| Compound | Space group | Functional | Remark | ΔEf [eV/atom] |
|---|---|---|---|---|
| PbSi2CGe2 | No. 156 | PBEsol | - | 0.40 |
| ZnGa6SiN8 | No. 111 | BLYP | doubtful: it includes the strain energy of another functional's geometry | -0.57 |
| TaTiZnGa | I-4m2 | r2SCAN | - | -0.28 |
| Ti5Pd | Cmmm | r2SCAN+rVV10 | - | -0.18 |
| TiSnTe | No. 129 | AM05 | - | -0.47 |
| ScInPbBr6 | No. 149 | r2SCAN | - | -1.51 |
| Hf2PtAu | No. 65 | OFR2 | - | -0.71 |
| Cs2LiIrCl6 | No. 225 | PBEsol | - | -1.44 |
| TaBiO5 | No. 15 | BLYP | doubtful: it includes the strain energy of another functional's geometry | -1.74 |
| V5Cr3 | No. 155 | r2SCAN+rVV10 | - | 0.15 |
| Sc4CuAg3 | No. 229 | LDA | - | -0.30 |
| SrBePH | No. 156 | PET-OMAD-S (machine-learned potential) | - | -0.78 |